{"formula": "unsupported 6-cation-layer (101) slab cleaved from ferroelectric o-Hf0.5Zr0.5O2 (Pca21)", "case": "polarized along c, alternating planes of hafnium and zirconium, F⁻ attached to the positive face and fluorine substituted for oxygen on the negative face, 1 of each per 37 Å²", "xc": "r2SCAN+rVV10", "remark": "not checked against measurements", "effective coordination number in cation layer 1 (counted from the polarization's positive face)": 5.1, "effective coordination number in cation layer 2 (counted from the polarization's positive face)": 6.6, "effective coordination number in cation layer 3 (counted from the polarization's positive face)": 6.8, "effective coordination number in cation layer 4 (counted from the polarization's positive face)": 6.7, "effective coordination number in cation layer 5 (counted from the polarization's positive face)": 6.6, "effective coordination number in cation layer 6 (counted from the polarization's positive face)": 5.1}
{"formula": "Pbcn ZrO2 (011) slab in vacuum (8 cation layers)", "case": "indexed in a 5.0 × 5.6 × 5.2 Å basis, double-sided H2O adsorption, 3 per side per 38 Å² cell", "xc": "r2SCAN+rVV10", "remark": "not checked against measurements; the Pbcn crystal isn't quite a minimum; sensitive to the arrangement of H", "effective coordination number in cation layer 1 (counted from the face with the higher vacuum level)": 5.8, "effective coordination number in cation layer 2 (counted from the face with the higher vacuum level)": 5.8, "effective coordination number in cation layer 3 (counted from the face with the higher vacuum level)": 5.7, "effective coordination number in cation layer 4 (counted from the face with the higher vacuum level)": 5.8, "effective coordination number in cation layer 5 (counted from the face with the higher vacuum level)": 5.7, "effective coordination number in cation layer 6 (counted from the face with the higher vacuum level)": 5.7}
{"formula": "c-HfO2 (111) slab in vacuum (Fm-3m, 5 cation layers)", "case": "at +3% biaxial strain, bare, held to its symmetry", "xc": "r2SCAN+rVV10", "remark": "not checked against measurements; keeps its phase only while its symmetry is held", "effective coordination number in cation layer 1 (counted from the surface, mean of both faces)": 6.9, "effective coordination number in cation layer 2 (counted from the surface, mean of both faces)": 7.9, "effective coordination number in cation layer 3 (counted from the surface, mean of both faces)": 7.9}
{"formula": "a free-standing (0001) film of 6 cation layers cut from wurtzite (P63mc) AlN", "case": "2×2 cell, with 3 × (NH2⁻ added on the positive face and H⁺ added on the negative face) per 33 Å² cell", "xc": "r2SCAN+rVV10", "remark": "not checked against measurements", "effective coordination number in cation layer 1 (counted from the polarization's positive face)": 3.9, "effective coordination number in cation layer 2 (counted from the polarization's positive face)": 4.0, "effective coordination number in cation layer 3 (counted from the polarization's positive face)": 4.0, "effective coordination number in cation layer 4 (counted from the polarization's positive face)": 4.0, "effective coordination number in cation layer 5 (counted from the polarization's positive face)": 4.0, "effective coordination number in cation layer 6 (counted from the polarization's positive face)": 3.9}